| compound | system | theory | remark | E$_{seg}$ relative to a substitutional site in bulk TiSi$_{2}$ (negative if bound) [eV] |
|---|---|---|---|---|
| P on the Si site at the (131) twin boundary in C54 TiSi$_{2}$ | Si-site substitution at a distance of 1.5 Å from the boundary plane, 0.73 nm² per solute atom, lattice parameters ordered a < b < c | r²SCAN | not checked against measurements | -0.09 |